Within G0W0@ωB97X-D3(BJ)//ωB97X-D3(BJ), gaseous Mo(O)MeCl (name: chloro(methyl)oxomolybdenum) (remark: not checked against measurements) is found to have a BE of occupied level 1 (levels counted from the highest, degeneracies grouped) of 9.3 eV, a BE of occupied level 2 (levels counted from the highest, degeneracies grouped) of 9.4 eV, a BE of occupied level 3 (levels counted from the highest, degeneracies grouped) of 10.7 eV, a BE of occupied level 4 (levels counted from the highest, degeneracies grouped) of 10.9 eV, a BE of occupied level 5 (levels counted from the highest, degeneracies grouped) of 11.9 eV and a BE of occupied level 6 (levels counted from the highest, degeneracies grouped) of 11.9 eV.

Within G0W0@ωB97X-D3(BJ)//ωB97X-D3(BJ), gaseous WO(NH2)2 (name: diamidooxotungsten) (remark: not checked against measurements) is found to have a BE of occupied level 1 (levels counted from the highest, degeneracies grouped) of 6.9 eV, a BE of occupied level 2 (levels counted from the highest, degeneracies grouped) of 10.5 eV, a BE of occupied level 3 (levels counted from the highest, degeneracies grouped) of 11.3 eV, a BE of occupied level 4 (levels counted from the highest, degeneracies grouped) of 11.9 eV, a BE of occupied level 5 (levels counted from the highest, degeneracies grouped) of 12.4 eV and a BE of occupied level 6 (levels counted from the highest, degeneracies grouped) of 12.7 eV.

Within G0W0@ωB97X-D3(BJ)//ωB97X-D3(BJ), gaseous CF3OCF=CF2 (name: perfluoro(methyl vinyl ether)) is found to have a BE of occupied level 1 (levels counted from the highest, degeneracies grouped) of 10.7 eV, a BE of occupied level 2 (levels counted from the highest, degeneracies grouped) of 14.2 eV, a BE of occupied level 3 (levels counted from the highest, degeneracies grouped) of 15.6 eV, a BE of occupied level 4 (levels counted from the highest, degeneracies grouped) of 16.1 eV, a BE of occupied level 5 (levels counted from the highest, degeneracies grouped) of 16.7 eV and a BE of occupied level 6 (levels counted from the highest, degeneracies grouped) of 17.2 eV.

Within G0W0@ωB97X-D3(BJ)//ωB97X-D3(BJ), gaseous MoCp(CO)(NO) (name: carbonyl(cyclopentadienyl)(nitrosyl)molybdenum) (remark: not checked against measurements) is found to have a BE of occupied level 1 (levels counted from the highest, degeneracies grouped) of 7.2 eV, a BE of occupied level 2 (levels counted from the highest, degeneracies grouped) of 8.0 eV, a BE of occupied level 3 (levels counted from the highest, degeneracies grouped) of 8.2 eV, a BE of occupied level 4 (levels counted from the highest, degeneracies grouped) of 9.8 eV, a BE of occupied level 5 (levels counted from the highest, degeneracies grouped) of 10.0 eV and a BE of occupied level 6 (levels counted from the highest, degeneracies grouped) of 13.5 eV.

gaseous [CuH]2 (name: copper monohydride dimer) was studied in G0W0@ωB97X-D3(BJ)//ωB97X-D3(BJ) (remark: not checked against measurements), where its BE of occupied level 1 (levels counted from the highest, degeneracies grouped) equals 8.1 eV, its BE of occupied level 2 (levels counted from the highest, degeneracies grouped) equals 9.3 eV, its BE of occupied level 3 (levels counted from the highest, degeneracies grouped) equals 9.4 eV, its BE of occupied level 4 (levels counted from the highest, degeneracies grouped) equals 9.6 eV, its BE of occupied level 5 (levels counted from the highest, degeneracies grouped) equals 10.8 eV and its BE of occupied level 6 (levels counted from the highest, degeneracies grouped) equals 11.5 eV.

gaseous RhF3 (name: rhodium trifluoride) was studied in G0W0@ωB97X-D3(BJ)//ωB97X-D3(BJ) (remark: not checked against measurements), where its BE of occupied level 1 (levels counted from the highest, degeneracies grouped) equals 11.6 eV, its BE of occupied level 2 (levels counted from the highest, degeneracies grouped) equals 11.8 eV, its BE of occupied level 3 (levels counted from the highest, degeneracies grouped) equals 12.3 eV, its BE of occupied level 4 (levels counted from the highest, degeneracies grouped) equals 12.6 eV, its BE of occupied level 5 (levels counted from the highest, degeneracies grouped) equals 12.6 eV and its BE of occupied level 6 (levels counted from the highest, degeneracies grouped) equals 12.9 eV.